{"formula": "pristine W(110)", "case": "surface W atom (bonded to 10 W, and to Si of the adsorbate; 0.1 Å above the adsorbate-free surface's top heavy atom) beside the adsorbed product of the step SiH3(NiPr2) → SiH3* + NiPr2*, at a coverage of 0.88/nm²", "xc": "r²SCAN ΔSCF on r²SCAN+rVV10 geometries", "remark": "its lab check passed, but had no case like this; the product may have lower forms", "binding energy of the W 4f7/2 photoemission line (zero at the Fermi level, calibrated using one measured line) [eV]": 31.06, "EB(W 4f7/2) − EB(substrate W 4f7/2) [eV]": -0.33, "W 4f7/2 XPS shift due to initial-state effects, measured from the substrate's own peak [eV]": -0.18, "W 4f7/2 final-state shift vs. the substrate line [eV]": -0.15}